{"compound": "rhombohedral indium gallium zinc oxide (ZnInGaO4)", "space_group": "#160", "system": "Ba_In, ordered model, charge -1", "method": "DFT (r2SCAN)", "Ba displacement from the ideal lattice site [Å]": 0.35}